PBE+D4 gives GaB₃As₄ (#215) an energy of mixing ΔE_mix (reference states: GaAs and BAs, both in space group F-43m) of 177.6 meV atom⁻¹.
DFT-PBE predicts that Ga₃BAs₄ (#215) has an energy of mixing ΔE_mix (reference states: GaAs and BAs, both in space group F-43m) of 108.4 meV atom⁻¹.